Computed values

formula, space group, theory, remark, HSE06 Fermi surface complexity factor for electrons, smallest principal electron effective mass (HSE06) [m0], maximum eigenvalue of the electron effective mass tensor at the HSE06 level [m0], smallest HSE06-calculated vertical energy difference between the electron band and the next band near the CB edge [eV], assured electron Fermi-surface complexity factor Nv*K* at the HSE06 level, assured electron density-of-states effective mass (HSE06) [m0]
Mg₂Ge₃O₈, "P6₃mc, No. 186", HSE, -, 1, 0.31, 0.43, 1.47, 1, 0.34
scheelite-type samarium vanadate, -, HSE, without spin-orbit coupling, 2.3, 1.93, 5.42, 0.00, 2.2, 3.43